formula; space group; case; functional; tensile surface stress averaged over directions [N/m]
SnAg₂TeS₂; Cmc2₁; (110) facet, AgSnTeS termination above Ag; r2SCAN+rVV10; 0.5